We ran r2SCAN+rVV10 on RuCp2 adsorbed on TiN(111), with a full layer of F in the places of the next N (coverage 1.08 per nm², intact) (remark: an idealized termination) and found that its d_min(H_ads···Ti_surf), nonbonded is 3.39 angstrom.